Hf<sub>2</sub>WIrO<sub>8</sub> (Cmm2)
functional: PBEsol
density of states within about 0.4 eV of the Fermi level: 0.176 states/eV per atom